DFT results

Formula & Symmetry & System & Theory & Remark & Result \\
\hline
ordered Ge$_{0.75}$Si$_{0.25}$ & R3m & +2% biaxial (0001) strain at constant perpendicular cell length & MACE-MPA-0 (machine-learned potential) & - & energy relative to the unstrained cell 9.891 meV/atom; mean in-plane stress, positive in tension 3.334 GPa \\
Ga$_{2}$PbBr$_{6}$ & R3 & - & SevenNet-0+D3(BJ) (machine-learned potential) & - & energy of formation -1.05 eV/atom \\
NiPdAg$_{4}$ & Pmmm & - & HSE06 & - & computed band gap 0.00 eV \\
ordered BaSe$_{0.8}$Te$_{0.2}$ & Immm & - & SCAN+rVV10 & doubtful: it includes the strain energy of another functional's geometry & energy of formation -2.27 eV/atom \\
Rb2CdF2Cl2 & I4/mmm & - & BEEF-vdW & - & computed smallest direct gap 3.860 eV \\
Sr$_{2}$Bi$_{2}$O$_{7}$ & Imma & uniaxial strain ε = -0.8% along [001] & r2SCAN & - & lowest optical phonon at the zone centre (negative if imaginary) 55.67 cm⁻¹ \\
BaEu4Ca & P4/mmm & - & PBEsol & - & transverse speed of sound in a polycrystal 1.302 km/s; elastic Debye temperature 124.3 K \\
HfAl$_{2}$ & Cmmm & - & HSE06 & - & density of states within about 0.2 eV of the Fermi level 0.248 states/eV per atom; shear modulus (Hill average) 86.08 GPa; Young's modulus (Hill average) 206.0 GPa; Poisson's ratio (Hill average) 0.196; longitudinal speed of sound in a polycrystal 5.582 km/s; transverse speed of sound in a polycrystal 3.431 km/s \\